Calculated properties

[HSE06+D3(BJ)] C2N2O6S2 (C2/c), at 1.5 GPa: softest optical mode frequency at q = 0 (negative if unstable) = 58.80 cm⁻¹